First-principles data

Calculations on fcc Rh Σ9 (221)[1-10] symmetrical tilt grain boundary with S impurity (Γ = 1/0.87 atoms/nm²) with r2SCAN (remark: not checked against measurements; the host has moments that may be an artifact) yield a free-surface segregation energy from a substitutional site in bulk Rh (negative if bound) (solute at its most stable site on either fracture surface) of -3.52 eV.